DFT results

compound	symmetry	theory	result
YCo3Pt2	P6/mmm	r²SCAN	largest atomic moment 1.98 μB; magnetisation 0.68 T; size of the spin polarisation at Fermi level 73 %; lead of parallel spins over the best other order 29.3 meV per magnetic atom
TiF3	Cmmm	r2SCAN+U	largest atomic moment 0.72 μB; magnetisation 0.00 T; lead of parallel spins over the best other order -17 meV per magnetic atom
cubic LiNi₂O₄	No. 227	r2SCANh	largest atomic moment 0.59 μB; magnetisation 0.00 T; lead of parallel spins over the best other order -1 meV per magnetic atom
orthorhombic Na₃CrO₄	No. 31	GGA-PBE	largest atomic moment 0.73 μB; magnetisation 0.10 T; size of the spin polarisation at Fermi level 100 %; lead of parallel spins over the best other order 6 meV per magnetic atom